Calculated properties

Formula  System  Method  Remark  Thermodynamically stable charge state with the Fermi level at the Si valence band maximum [e]  Defect charge state with the Fermi level at the Si conduction band edge [e]
In substituting for Si near the interface between Si₃N₄ and Si(001)  distance from interface 1 into the Si: 3.9 Å  TASK  one site in one model; shallow levels aren't counted  0.00  -1
V_O–2H complex near the HfO₂/Si(001) interface  depth 1.1 Å into a-HfO₂ above interface 1, the upper Si(001) face  TASK  one site in one model; shallow levels aren't counted  2  0.00